First-principles data

Within GGA-PBEsol, the band of the antisymmetric C-H stretch of CH3 bonded to C (4 modes per cell) at the reacting site after the step O-SiMe3* + AlMe2(OiPr) → O-AlMe(OiPr)* + SiMe4 (earlier: SiMe3(NMe2) binds at O-H and loses NMe2 as HNMe2) on α-cristobalite SiO2(101) surface with 4.9 single silanol groups per nm² (1.6 nm² per periodic cell) (remark: not checked against measurements; the product may have lower forms; rough, from few k-points) is found to have an I_IR per cell (in-plane, x + y) of 47 km/mol.